r2SCAN+rVV10 run on AlMg2AgTe4(1 0 1) surface (I-42m, tetragonal), terminated by half a layer of Ag, with Te beneath finished: surface energy σ = 0.51 J m⁻²
r2SCAN meta-GGA run on NiVGe(1 0 0) surface (Pnma, orthorhombic), V-terminated, with Ni beneath finished: surface energy σ = 2.10 J m⁻²
DD-RSH-CAM run on fibrous red P (P-1), Si on P's site, site 2i at 0.08 0.42 0.07 finished: (0/+) defect level above the top of the valence band = 0.99 eV, donor ionization energy (0/+) = 1.51 eV, acceptor ionization energy (-/0) = 1.37 eV, (-/0) defect level below the bottom of the conduction band = 1.13 eV
r2SCAN with HSE06 band edges run on ErPO4 (I41/amd), Cl on O's site finished: E_ZPL (hole capture, initial charge -1) = 4.09 eV, lattice relaxation energy for hole capture by the -1 charge state = 1.83 eV, mean phonon energy ħω for hole capture at q = -1 = 73 meV, lower bound on the Huang–Rhys factor S for hole capture in charge state -1 = 24.9, classical activation energy for non-radiative capture of a hole by the defect with charge -1 = 0.70 eV, luminescence band maximum for radiative capture of a hole by the defect with charge -1 = 2.27 eV